- rock-salt magnesium monoxide, Ti_Mg-Sc_Mg associate, q = 0, S = 3/2, approximately C_2v symmetry: PBEsol on HSE06 geometries total net spin on magnesium atoms 0.18 electrons, total net spin on oxygen atoms 0.49 electrons, total net spin on scandium atoms 0.49 electrons, total net spin on titanium atoms 1.84 electrons